Computed values

## InGaZnO4 with an amorphous structure, O atom (bonded to 1 In, 1 Ga and 1 Zn; 2.99 Å from the defect) at interstitial H (charge -1; as a hydroxyl; nearest metals Zn at 2.2 Å, Zn at 2.4 Å, In at 2.8 Å, Ga at 2.9 Å and Zn at 3.1 Å)
r²SCAN results
remark: such values missed their lab check; a learned potential made the glass; metals trap two of the electrons, and in HSE06 such forms are almost never as stable as charge +1; includes a lasting rearrangement of the glass
¹⁷O quadrupolar coupling constant C_Q: 4.18 MHz
asymmetry parameter η of the electric field gradient tensor: 0.63